hybrid DFT (HSE06) gives Hf replacing Ta in cubic Ta3Ir [Pm-3n] (site fraction 1/24) (remark: doubtful: it includes the strain energy of another functional's geometry) a ΔE_sub of 0.16 eV. r²SCAN+rVV10 gives Se replacing vanadium in B-V2O5 [C2/c] (site fraction 1/8) a total spin moment m_s of the cell of 1 μB and a largest local magnetic moment (spin contribution) of 0.120 μB.